First-principles data

| compound | space group | functional | direct absorption onset at α = 1 μm⁻¹ [eV] | calculated absorption onset energy minus bandgap [eV] | direct absorption onset at α = 10 μm⁻¹ [eV] | linear absorption coefficient (direct transitions, 589 nm) [per μm] | maximum theoretical PV efficiency for a 0.5-micrometer-thick absorber (direct absorption only) [%] |
|---|---|---|---|---|---|---|---|
| SrCa2MgF8 | P2/m | r2SCAN shifted to the HSE06 gap | 9.12 | 0.26 | 9.82 | 0.00 | 0.0 |